DFT results

BaHfTi2O7 (Imma), at 4 GPa by r2SCAN+rVV10 (remark: doubtful: the result may have an error that comes from the set-up or the analysis) => conduction-band effective mass 0.93 m_e